Relaxed structures from a DFT study of Pt on Si's site next to Sb on Si's site in Si (Fd-3m)

They can include metastable forms, forms that only their symmetry keeps from distorting, and reference structures, such as a clean host or a free molecule. Many lattices were held, and may come from another functional. Learned potentials proposed many of the starting structures, and made any amorphous part.

A supercell with the defect (1 Pt, 1 Sb and 214 Si atoms, charge -1), relaxed in r2SCAN:
216
Lattice="16.3327 0 0 0 0 16.3327 0 -16.3327 0" pbc="T T T"
Pt 14.321 -1.915 0.545
Si 0.708 -15.633 0.632
Si 0.827 -4.891 0.619
Si 6.122 -15.648 0.678
Si 11.526 -15.646 0.664
Si 3.421 -12.909 0.672
Si 8.838 -12.922 0.673
Si 14.286 -12.946 0.671
Si 0.675 -10.214 0.679
Si 6.14 -10.214 0.677
Si 11.571 -10.211 0.68
Si 3.44 -7.527 0.681
Si 8.839 -7.495 0.683
Si 14.29 -7.481 0.69
Si 6.125 -4.769 0.681
Si 11.533 -4.754 0.684
Si 3.412 -2.044 0.683
Si 8.835 -2.04 0.679
Si 12.835 -0.802 1.884
Si 4.768 -14.279 2.037
Si 10.19 -14.281 2.03
Si 15.651 -14.326 2.013
Si 2.035 -11.579 2.037
Si 7.488 -11.571 2.039
Si 12.933 -11.58 2.035
Si 4.783 -8.878 2.047
Si 10.202 -8.858 2.041
Si 15.649 -8.853 2.042
Si 7.476 -6.138 2.045
Si 12.899 -6.134 2.038
Si 4.772 -3.405 2.044
Si 2.057 -0.658 2.021
Si 7.48 -0.679 2.041
Si 2.108 -6.187 2.061
Si 10.169 -3.418 2.056
Sb 15.676 -3.438 2.074
Si 14.265 -15.763 3.28
Si 8.847 -15.655 3.4
Si 3.412 -15.645 3.397
Si 0.664 -12.952 3.387
Si 6.13 -12.931 3.402
Si 11.572 -12.948 3.391
Si 3.398 -10.223 3.403
Si 8.851 -10.222 3.404
Si 14.287 -10.217 3.402
Si 0.682 -7.503 3.409
Si 6.126 -7.503 3.409
Si 11.557 -7.499 3.405
Si 3.426 -4.774 3.413
Si 8.821 -4.776 3.415
Si 6.125 -2.042 3.408
Si 11.539 -2.044 3.385
Si 14.219 -4.9 3.538
Si 0.825 -1.981 3.527
Si 12.944 -14.354 4.701
Si 2.036 -14.295 4.756
Si 7.488 -14.295 4.761
Si 4.764 -11.576 4.763
Si 10.217 -11.583 4.761
Si 15.651 -11.583 4.756
Si 2.042 -8.86 4.769
Si 7.494 -8.857 4.767
Si 12.93 -8.854 4.767
Si 15.661 -6.188 4.827
Si 4.775 -6.138 4.777
Si 10.202 -6.128 4.767
Si 2.107 -3.422 4.825
Si 7.476 -3.406 4.777
Si 12.9 -3.399 4.771
Si 4.765 -0.68 4.766
Si 10.196 -0.692 4.766
Si 15.639 -0.677 4.751
Si 0.668 -15.651 6.118
Si 6.128 -15.653 6.124
Si 11.572 -15.664 6.107
Si 14.284 -12.964 6.092
Si 3.4 -12.936 6.12
Si 8.849 -12.935 6.122
Si 0.675 -10.221 6.127
Si 6.124 -10.213 6.126
Si 11.569 -10.217 6.125
Si 3.398 -7.492 6.132
Si 8.849 -7.493 6.132
Si 0.681 -4.77 6.141
Si 6.125 -4.77 6.142
Si 11.558 -4.766 6.137
Si 14.29 -2.051 6.119
Si 8.841 -2.044 6.132
Si 14.29 -7.526 6.165
Si 3.439 -2.042 6.166
Si 4.763 -14.293 7.481
Si 10.216 -14.295 7.474
Si 15.648 -14.291 7.483
Si 2.043 -11.574 7.484
Si 7.488 -11.572 7.484
Si 12.933 -11.585 7.472
Si 4.765 -8.85 7.489
Si 10.214 -8.851 7.49
Si 15.654 -8.869 7.508
Si 2.042 -6.13 7.499
Si 7.493 -6.129 7.496
Si 12.93 -6.127 7.492
Si 4.782 -3.408 7.517
Si 10.203 -3.403 7.496
Si 15.649 -3.403 7.492
Si 2.033 -0.682 7.482
Si 7.488 -0.682 7.486
Si 12.931 -0.684 7.479
Si 3.396 -15.65 8.839
Si 8.853 -15.652 8.84
Si 14.288 -15.654 8.846
Si 0.676 -12.928 8.842
Si 6.124 -12.931 8.844
Si 11.569 -12.934 8.841
Si 3.401 -10.209 8.848
Si 8.847 -10.209 8.848
Si 11.572 -2.042 8.85
Si 14.287 -10.212 8.851
Si 0.675 -7.488 8.86
Si 6.124 -7.487 8.852
Si 11.569 -7.486 8.855
Si 3.397 -4.764 8.862
Si 8.851 -4.765 8.86
Si 14.287 -4.763 8.856
Si 0.675 -2.04 8.853
Si 6.139 -2.038 8.852
Si 2.038 -14.289 10.201
Si 7.492 -14.289 10.201
Si 12.929 -14.288 10.206
Si 4.765 -11.569 10.207
Si 10.213 -11.566 10.204
Si 15.651 -11.556 10.195
Si 2.043 -8.845 10.212
Si 7.488 -8.845 10.211
Si 12.933 -8.833 10.223
Si 4.764 -6.124 10.214
Si 10.217 -6.122 10.221
Si 15.651 -6.117 10.222
Si 2.035 -3.398 10.219
Si 7.488 -3.4 10.209
Si 12.933 -3.396 10.219
Si 4.77 -0.678 10.189
Si 10.212 -0.675 10.207
Si 15.649 -0.677 10.215
Si 14.293 -12.902 11.541
Si 3.419 -2.032 11.549
Si 11.575 -15.654 11.575
Si 0.681 -15.643 11.568
Si 6.119 -15.646 11.555
Si 3.396 -12.927 11.565
Si 8.85 -12.926 11.565
Si 0.676 -10.203 11.566
Si 6.124 -10.205 11.57
Si 11.569 -10.202 11.572
Si 3.399 -7.481 11.575
Si 8.849 -7.483 11.574
Si 14.284 -7.453 11.603
Si 6.13 -4.763 11.569
Si 11.571 -4.753 11.587
Si 0.663 -4.747 11.593
Si 8.837 -2.035 11.56
Si 14.286 -2.032 11.586
Si 4.766 -14.283 12.922
Si 10.207 -14.288 12.926
Si 15.644 -14.249 12.889
Si 2.038 -11.562 12.928
Si 7.492 -11.562 12.927
Si 12.929 -11.567 12.925
Si 4.763 -8.842 12.932
Si 10.216 -8.836 12.933
Si 15.648 -8.844 12.929
Si 2.036 -6.117 12.934
Si 7.487 -6.122 12.933
Si 4.768 -3.398 12.918
Si 10.189 -3.391 12.919
Si 2.068 -0.675 12.904
Si 7.472 -0.674 12.917
Si 12.943 -6.062 12.992
Si 15.65 -3.373 12.968
Si 12.931 -0.669 12.951
Si 14.323 -15.607 14.248
Si 3.407 -15.643 14.282
Si 8.819 -15.637 14.276
Si 0.681 -12.928 14.282
Si 6.119 -12.917 14.285
Si 11.574 -12.934 14.292
Si 3.396 -10.2 14.289
Si 8.853 -10.201 14.291
Si 14.288 -10.207 14.293
Si 0.668 -7.48 14.289
Si 6.127 -7.485 14.292
Si 11.571 -7.469 14.302
Si 3.411 -4.757 14.283
Si 8.846 -4.761 14.293
Si 0.704 -1.992 14.278
Si 6.122 -2.039 14.287
Si 11.525 -2.028 14.286
Si 14.264 -4.642 14.403
Si 2.071 -14.263 15.647
Si 7.472 -14.278 15.645
Si 12.93 -14.309 15.639
Si 10.211 -11.568 15.646
Si 15.649 -11.576 15.648
Si 4.77 -11.55 15.649
Si 15.639 -6.114 15.648
Si 2.056 -3.381 15.63
Si 4.763 -0.675 15.646
Si 10.166 -0.661 15.632
Si 15.69 -0.592 15.573
Si 2.033 -8.844 15.654
Si 7.487 -8.848 15.653
Si 12.931 -8.841 15.655
Si 4.765 -6.127 15.651
Si 10.193 -6.132 15.663
Si 7.48 -3.402 15.65
Si 12.827 -3.254 15.776
